{"formula": "BaN2", "sg": "#15", "xc": "SCAN", "density of states within about 0.2 eV of the Fermi energy [states/eV per atom]": 0.486}